According to HISS, SnPbSr$_{2}$O$_{6}$(010) surface (P2$_{1}$/c, monoclinic) (d$_{slab}$ = 5.9 Å) has a computed VBM–CBM gap of 3.34 eV. According to r²SCAN, a titanium substitutional on vanadium (Ti$_{V}$) in WV$_{2}$B$_{6}$ (P6/mmm, hexagonal) (1 out of 6) has a substitution energy of -1.16 eV. According to GGA-PBEsol, the (100) surface of Hf6CN5 (C2/m) (6.8 Å film) has a surface energy per unit area of 1.57 J m-2. According to r2SCAN+D4, a neutral silver vacancy (VAg) (15-fold site) in Zn$_{3}$Ag$_{4}$ (Cmmm, orthorhombic) (supercell of 28 atoms, under zinc-rich conditions) has a formation energy of 0.92 eV. At the r²SCAN level, a scandium substitutional on tungsten (ScW) in tungsten diarsenide (C2/m, monoclinic) (1 out of 12) shows a density of electronic states g(E) within roughly 0.4 eV on either side of the Fermi level of 0.370 states/eV per atom. At the HSE06+D3(BJ) level, Cl substituting for S (site 3 of 3) in HfSn3S3Se5 (P3m1) (1 in 9) (remark: doubtful) shows a total magnetic moment per cell of 0.500 μB and a max. atomic spin moment m$_{s}$ of 0.048 μB. At the rVV10 level, a neutral Se vacancy (site 4 of 6) in BiSb5Se6Te3 (P1) (30-atom cell, from the pure elements) shows a formation energy of 1.43 eV. According to GGA-PBEsol, ordered Fe$_{2}$Se$_{0.5}$S$_{2.5}$ (C2, monoclinic) has a mean Se–neighbor distance (4 nearest neighbors) of 2.321 angstrom and a mean S–neighbor distance (4 nearest neighbors) of 2.230 angstrom. According to r2SCAN+SOC, InSc$_{2}$Se (R-3m, rhombohedral) (remark: doubtful: it includes the strain energy of another functional's geometry) has a ΔH$_{f}$ of -1.15 eV/atom. According to SevenNet-l3i5 (machine-learned potential), ZrIrAl2 (Cmcm) has a θ$_{D}$ from elastic constants of 212.7 K. According to LDA, an ultrathin sheet of HfS2Se2Ta (Cm) (thickness 1 layer) has a density of electronic states g(E) within roughly 0.2 eV on either side of the Fermi level of 0.382 states/eV per atom. At the LDA level, Ir substituting for Pt in PtAg3 (Pm-3m) (1 in 8) shows a density of electronic states g(E) within roughly 0.4 eV on either side of the Fermi level of 0.446 states/eV per atom. According to GGA-PBEsol, Hg$_{2}$La(11-20) surface (P6/mmm, hexagonal) (d$_{slab}$ = 7.5 Å) has a surface energy per unit area of 1.00 J m-2. At the HSE level, a platinum substitutional on bismuth (PtBi) in rhombohedral AlBiO$_{3}$ (R3c, rhombohedral) (1 out of 8) shows an a of 5.339 angstrom, a lattice constant c of 13.35 angstrom and a change in cell volume per atom of -1.092 %. According to LDA, a neutral C vacancy in CsBC4N4 (C2/c) (40-atom cell) has a total magnetic moment per cell of 2 μB and a max. atomic spin moment m$_{s}$ of 1.013 μB. According to SevenNet-l3i5 (machine-learned potential), neutral lithium at an interstitial site (Li$_{i}$) in ordered Ga$_{0.125}$Al$_{0.875}$P (P3m1, trigonal) (48-atom cell, chemical potentials of the pure elements) has a formation energy of -0.59 eV. At the LDA (VWN) level, the (101) surface of MnAu4Ag (P4/mmm) (9.4 Å film) (remark: not the ground state; doubtful) shows a density of electronic states g(E) within roughly 0.2 eV on either side of the Fermi level of 0.395 states/eV per atom and a spin polarization P close to the Fermi level of -22.03 %. At the HISS level, Cd substituting for Ag in PtAg2Cu3 (Pmmm) (1 in 12) shows a density of electronic states g(E) within roughly 0.4 eV on either side of the Fermi level of 0.229 states/eV per atom. At the r2SCAN+rVV10 level, an iron substitutional on indium (FeIn) in hexagonal yttrium indium oxide (P6$_{3}$cm, hexagonal) (1 out of 6) shows a total magnetic moment per cell of 5 μB and a max. atomic spin moment m$_{s}$ of 3.840 μB. According to LDA, an iron substitutional on copper (FeCu) (site 1 of 5) in Cu$_{5}$Ni$_{2}$Co$_{3}$ (P3m1, trigonal) (x_Fe = 20%) (remark: doubtful) has a density of electronic states g(E) within roughly 0.4 eV on either side of the Fermi level of 0.885 states/eV per atom, a spin polarization P close to the Fermi level of -22.01 %, a total magnetic moment per cell of 1.999 μB and a max. atomic spin moment m$_{s}$ of 2.336 μB. At the r²SCAN level, the (11-20) surface of wurtzite MgS (P63mc) (6.0 Å film) shows a surface energy per unit area of 0.67 J m-2. At the r2SCAN+rVV10 level, a neutral Ta vacancy in TaMnCo2 (Fm-3m) (32-atom cell, from the pure elements) shows a formation energy of 4.47 eV. According to MACE-MPA-0 (machine-learned potential), Al$_{5}$Pt$_{4}$Rh(110) surface (P4/m, tetragonal) (d$_{slab}$ = 4.8 Å) has a surface energy per unit area of 1.70 J m-2. At the rVV10 level, a selenium substitutional on sulfur (SeS) (site 2 of 3) in Ta$_{2}$PtS$_{6}$ (C2/m, monoclinic) (1 out of 18) shows a density of electronic states g(E) within roughly 0.4 eV on either side of the Fermi level of 0.134 states/eV per atom. According to r²SCAN, CuGe (P63/mmc) has a density of electronic states g(E) within roughly 0.2 eV on either side of the Fermi level of 0.327 states/eV per atom and an average Fermi velocity of 11.18 10⁵ m/s. According to HSE, the (001) surface of V4AlSe8 (F-43m) (10.1 Å film) has a computed VBM–CBM gap of 1.44 eV. According to GGA-PBEsol, a lithium substitutional on magnesium (LiMg) in In$_{3}$Hf$_{2}$Mg (Cmmm, orthorhombic) (1 out of 6) has a substitution energy of -0.15 eV. According to HSE, cadmium metastannate(010) surface (P2$_{1}$/m, monoclinic) (d$_{slab}$ = 11.4 Å) has a surface energy per unit area of 1.10 J m-2. According to r2SCAN+rVV10, neutral nickel on the gallium site (NiGa) in GaNiRuMg (F-43m, cubic) (32-atom simulation cell) has a density of electronic states g(E) within roughly 0.4 eV on either side of the Fermi level of 0.528 states/eV per atom. According to GGA-PBEsol, the (10-10) surface of SrAu6Si (R-3m) (5.8 Å film) has a vacuum work function of 4.42 eV. At the GGA-PBEsol level, the (010) surface of Hg2Zn3S5 (Imm2) (9.9 Å film) shows a computed smallest direct gap of 1.343 eV. According to mBEEF, a neutral lithium vacancy (VLi) (next to 4 Li and 4 Pd) in PdLi$_{2}$Sb (F-43m, cubic) (32-atom cell, chemical potentials of the pure elements) (remark: doubtful: it includes the strain energy of another functional's geometry) has a formation energy of 1.60 eV.